Formula; Case; Theory; Remark; Result
unsupported (101) nanosheet comprising 8 cationic layers of orthorhombic Pca21-ZrO2; [001] polar axis, chlorine replacing oxygen 2 for 1, 1 O replaced per 37 Å² on each face, face polarity from the unrelaxed cut; r2SCAN+rVV10; "not checked against measurements; the film left that phase as it relaxed, and what it became depends on the search"; "mean bond length of Cl bound to 1 cation (at the polarization's negative face) 2.38 Å; mean Bader charge of Cl bound to 1 cation (at the polarization's negative face) -0.64 e; mean bond length of Cl bound to 2 cations (at the polarization's negative face) 2.71 Å; mean Bader charge of Cl bound to 2 cations (at the polarization's negative face) -0.70 e; mean bond length of O bound to 3 cations (at the polarization's negative face) 2.10 Å; mean Bader charge of O bound to 3 cations (at the polarization's negative face) -1.30 e"
gaseous NbOBr2; name: dibromooxoniobium; CCSD(T)//ωB97X-D3(BJ); not checked against measurements; "vertical ionization energy 8.80 eV; adiabatic ionization energy 8.48 eV; vertical electron affinity 1.93 eV; adiabatic electron affinity 2.24 eV; anion vertical detachment energy 2.43 eV"